First-principles data

[PBEsol+SOC] Fe₄AuGeC₂ [P-6m2, #187]: D(E) averaged from about 0.2 eV below to about 0.2 eV above EF = 0.780 states/eV per atom, largest local magnetic moment (spin contribution) = 1.566 μB, largest absolute orbital contribution to an atom's magnetic moment = 0.031 μB
[HSE06] Eu₂H₃Cl [P-3m1, #164], biaxially strained by +2.4% in the (0001) plane: net spin moment = 2.33 μB/atom
[MACE-MPA-0 (machine-learned potential)] Rb₃CrTe₄ [I-43m, #217], biaxially strained by -0.5% in the (001) plane: volume per atom = 43.6 Å³ per atom
[r2SCAN] Zr5Sb4 [P63/mcm], -1% biaxial strain in the (11-20) plane: strain along the (11-20) plane normal = 0.889 %
[PBEsol] Zr₂V₆SiGe₃ [C2, #5]: average Zr-site bond length (15 nearest neighbors) = 2.963 Å
[MACE-MPA-0 (machine-learned potential)] SrRu₂Ga₂ [I4/mmm, #139]: formation energy from the elements = -0.22 eV atom⁻¹
[PBEsol] Cd₂SiGeP₃Sb [P1, #1]: volume per atom = 23.4 Å³ per atom
[HSE06] BaMn₂Al₂ [I4/mmm, #139]: D(E) averaged from about 0.2 eV below to about 0.2 eV above EF = 0.602 states/eV per atom, largest local magnetic moment (spin contribution) = 4.637 μB
[PBEsol] Ta₂Ag [Fmmm, #69]: lowest optical-branch frequency at the BZ center (negative for an imaginary mode) = 73.35 1/cm
[r2SCAN] AuZn₅Ga₄ [R-3m, #166]: volume per atom = 16.1 Å³ per atom
[PBEsol] Ge₆Si₃C [R3m, #160]: volume per atom = 19.7 Å³ per atom
[WC] chalcopyrite AgGaS₂ [I-42d, #122]: optical absorption threshold at 10 per micron = 2.454 eV, optical reflectance for 589 nm light = 26.06 %, index of refraction at 589 nm = 3.058, Im(ñ) at 589 nm = 0.276, index of refraction at 193 nm = 2.370, Im(ñ) at 193 nm = 1.930 [observed: refractive index 2.4 (chalcopyrite, mid-infrared)]